Crystal	Symmetry	System	Theory	Remark	Result
zinc-blende GaAs	F-43m	Ga on As's site next to Te on As's site, in its lowest form at each charge	DD-r2SCAN	the spin is unsure	V_rel (q = +1, E_F = VBM) 20.2 Å3; ΔV_rel (q = +1, E_F = E_C) 38.5 Å3; lowest (most negative or least positive) strain derivative of the formation energy among defect orientations, (001) biaxial tension, charge state +1, Fermi level at the valence band maximum -122 meV/%; maximum dE_f/dε over defect orientations for biaxial tensile strain in the (001) plane, q = +1, E_F at the VBM -81 meV/%; minimum ∂E_form/∂ε over orientations, uniaxial tension along [110] with lateral relaxation, charge state +1, Fermi level at E_v -84 meV/%; formation energy change per unit tensile strain under [110] uniaxial stress, highest value over orientations, q = +1, E_F at the valence band maximum 5 meV/%
wurtzite GaN	P63mc	Li on Ga's site next to interstitial Be, in its lowest form at each charge	DD-r2SCAN	not checked against measurements	V_rel (q = +1, E_F = VBM) 2.5 Å3; ΔV_rel (q = +1, E_F = E_C) 8.5 Å3; ∂E^f/∂ε_biax, (001) plane, tensile ε > 0, q = +1, E_F = VBM -80 meV/%; minimum ∂E_form/∂ε over orientations, uniaxial tension along [100] with lateral relaxation, charge state +1, Fermi level at E_v -46 meV/%; formation energy change per unit tensile strain under [100] uniaxial stress, highest value over orientations, q = +1, E_F at the valence band maximum 12 meV/%
alpha-Al2O3	-	Ge–Zr defect pair (Ge_Al–Zr_Al), ground-state structure at each charge state q	DD-r2SCAN	not checked against measurements	V_rel (q = -1, E_F = VBM) 23.5 Å3; ΔV_rel (q = -1, E_F = E_C) 15.4 Å3